Calculated properties

When Pb₀.₅Ta₀.₅O₁.₇₅ glass is calculated with r2SCAN+rVV10 (remark: a learned potential made the glass), the density is 7.982 g/cm³, the Young's modulus is 43.9 GPa, the mean coordination of the cations is 5.49, the mean bond length is 2.223 Å and the formation energy is -2.42 eV/atom.
We ran r2SCAN+rVV10 on silicon-carbon-nitrogen-hydrogen glass (25 at.% Si, 64 at.% C, 5 at.% N and 6 at.% H, ρ = 2.289 g/cm³) (remark: a learned potential made the glass) and found that its Young's modulus is 192 GPa, its mean coordination is 3.41, its mean bond length is 1.719 Å, its formation energy is 0.332 eV/atom and its pressure is -2.9 GPa.
When Te₀.₇₁Ge₀.₁₆In₀.₁₃ glass is calculated with r²SCAN (remark: a learned potential made the glass), the static dielectric constant is 26.2.
When S₀.₈₁Ga₀.₁₁Ge₀.₀₈ glass is calculated with r2SCAN+D3 (remark: a learned potential made the glass), the formation energy is -0.180 eV/atom.